Within r²SCAN, Na3 O11 P3 Th1 (P-1) is found to have a heat of formation of -2.77 eV per atom.
Within r²SCAN, Au1 La1 Pd1 Y1 (Amm2) is found to have a heat of formation of -0.89 eV per atom.